Calculated properties

Q: What does a search for hops corrected in HSE06 (with a learned potential, which alone relaxed some or all structures) give for brownmillerite Ca2Al2O5 (ion: Cu, by: interstitial, directions: 1) (remark: here with no correction for the supercell's size)?
A: The E_m (Cu_i, lowest-barrier path, HSE06) is 0.46 eV.